First-principles data

compound  space group  theory  remark  ΔH_mix relative to CaMg2Sb2 (P-3m1) and BaMg2Sb2 (P-3m1) [meV per atom]
BaCa2Mg6Sb6  P-31m, #162  HSE06  doubtful: it includes the strain energy of another functional's geometry  15.13